BaCuAl (space group Pnma) by r2SCAN → unscreened plasma energy of free electrons 1.79 eV, least unscreened plasma energy over polarisations 1.62 eV, lowest plasmon 10.54 eV, plasmonic quality −ε1/ε2 at 633 nm 0.16, sunlight absorbed by an opaque piece 42 %, daylight through a 10 nm film 23 %
NbCuIn (space group I4mm) by r2SCAN → unscreened plasma energy of free electrons 4.58 eV, least unscreened plasma energy over polarisations 2.87 eV, lowest plasmon 14.55 eV, sunlight absorbed by an opaque piece 45 %, daylight through a 10 nm film 24 %, width of hyperbolic range 0.00 eV
zirconium silicon selenide (space group P4/nmm) by r2SCAN → unscreened plasma energy of free electrons 2.24 eV, least unscreened plasma energy over polarisations 1.17 eV, lowest plasmon 19.61 eV, sunlight absorbed by an opaque piece 54 %, daylight through a 10 nm film 32 %, width of hyperbolic range 0.00 eV
ScAl3 (space group R-3m) by r2SCAN → unscreened plasma energy of free electrons 4.17 eV, least unscreened plasma energy over polarisations 3.82 eV, lowest plasmon 15.56 eV, sunlight absorbed by an opaque piece 38 %, daylight through a 10 nm film 15 %, width of hyperbolic range 0.00 eV
Y4Bi2N (space group I4/mmm) by r2SCAN+rVV10 → unscreened plasma energy of free electrons 3.24 eV, least unscreened plasma energy over polarisations 2.77 eV, lowest plasmon 12.40 eV, sunlight absorbed by an opaque piece 55 %, daylight through a 10 nm film 55 %, width of hyperbolic range 0.00 eV
Ti3Rh2IrGa3 (space group P-62m) by r2SCAN → unscreened plasma energy of free electrons 1.72 eV, lowest plasmon 14.73 eV, sunlight absorbed by an opaque piece 45 %, daylight through a 10 nm film 13 %, width of hyperbolic range 0.00 eV, mean interband ε2 from 800 to 2500 nm 27
LiAcPt2In (space group I-4m2) by r2SCAN → unscreened plasma energy of free electrons 4.36 eV, least unscreened plasma energy over polarisations 4.16 eV, lowest plasmon 10.79 eV, plasmonic quality −ε1/ε2 at 633 nm 0.44, sunlight absorbed by an opaque piece 39 %, daylight through a 10 nm film 43 %
Ni5ZnGa2 (space group I4/mmm) by r2SCAN → unscreened plasma energy of free electrons 5.01 eV, least unscreened plasma energy over polarisations 3.92 eV, lowest plasmon 15.02 eV, plasmonic quality −ε1/ε2 at 633 nm 0.39, sunlight absorbed by an opaque piece 39 %, daylight through a 10 nm film 31 %